DFT (r2SCAN) run on Cu₂HgGeSe₂Te₂ (Fmm2, No. 42), +1.6% biaxial strain in the (010) plane, other dimensions held (remark: without LO-TO splitting) finished: highest phonon wavenumber at q = 0 (without LO–TO splitting) = 230 cm⁻¹
DFT-PBEsol run on Pd₂AuZn₃ (P4/mmm, No. 123), at 5 GPa (remark: without LO-TO splitting) finished: highest phonon wavenumber at q = 0 (without LO–TO splitting) = 221 cm⁻¹
bond-order (force field) run on Cd5Se3Te2 (Imm2), +0.8% biaxial strain in the (010) plane (remark: without LO-TO splitting) finished: highest phonon wavenumber at q = 0 (without LO–TO splitting) = 220 cm⁻¹
SOGGA run on alpha-Li₃BN₂, at 15 GPa (remark: without LO-TO splitting) finished: highest phonon wavenumber at q = 0 (without LO–TO splitting) = 1798 cm⁻¹
SevenNet-l3i5 (machine-learned potential) run on Au6Cu (P4/mmm) (remark: without LO-TO splitting) finished: highest phonon wavenumber at q = 0 (without LO–TO splitting) = 142 cm⁻¹
DFT (r2SCAN) run on WAl₅ (R32, No. 155), +1.2% uniaxial strain along [1-100] (remark: without LO-TO splitting) finished: highest phonon wavenumber at q = 0 (without LO–TO splitting) = 416 cm⁻¹
DFT-PBEsol run on YScCu₆ (P4/mmm, No. 123) (remark: without LO-TO splitting) finished: highest phonon wavenumber at q = 0 (without LO–TO splitting) = 265 cm⁻¹
optB88-vdW run on Nb₂C (P3̄m1, No. 164), -3.6% uniaxial strain along [0001] (remark: without LO-TO splitting) finished: highest phonon wavenumber at q = 0 (without LO–TO splitting) = 612 cm⁻¹
hybrid DFT (HSE06) run on HfNb₃ (P4/mmm, No. 123) (remark: without LO-TO splitting) finished: highest phonon wavenumber at q = 0 (without LO–TO splitting) = 183 cm⁻¹
DFT (r2SCAN) run on ordered Mg₀.₅Cd₀.₂₅Zn₀.₂₅O (P4̄m2, No. 115), +1% uniaxial strain along [001], other dimensions held (remark: without LO-TO splitting) finished: highest phonon wavenumber at q = 0 (without LO–TO splitting) = 625 cm⁻¹
DFT-PBEsol run on Sn4Te5 (I4/m) (remark: without LO-TO splitting) finished: highest phonon wavenumber at q = 0 (without LO–TO splitting) = 121 cm⁻¹
PET-OMat-S (machine-learned potential) run on LaPd2Cd (R-3m) (remark: without LO-TO splitting) finished: highest phonon wavenumber at q = 0 (without LO–TO splitting) = 163 cm⁻¹
MACE-MPA-0 (machine-learned potential) run on Au₂HgSiTe₄ (I4̄2m, No. 121) (remark: without LO-TO splitting) finished: highest phonon wavenumber at q = 0 (without LO–TO splitting) = 271 cm⁻¹
DFT-PBEsol run on ordered In₂S₀.₅Se₀.₅ (C2/m, No. 12), -1% biaxial strain in the (001) plane (remark: without LO-TO splitting) finished: highest phonon wavenumber at q = 0 (without LO–TO splitting) = 185 cm⁻¹
DFT (r2SCAN) run on orthorhombic CsPbBr₃, +1.6% uniaxial strain along [001] (remark: without LO-TO splitting) finished: highest phonon wavenumber at q = 0 (without LO–TO splitting) = 146 cm⁻¹
DFT-PBEsol run on Ga₃Al₂N₄Sb (R3m, No. 160) (remark: without LO-TO splitting) finished: highest phonon wavenumber at q = 0 (without LO–TO splitting) = 761 cm⁻¹